First-principles data

According to DFT (PBEsol), Fe2BiLaO6 (R32) (remark: doubtful: the cell and its end members may not have kept one structure) has a LaFeO3–BiFeO3 mixing energy (R-3c endmembers as reference) of -2.079 meV per atom.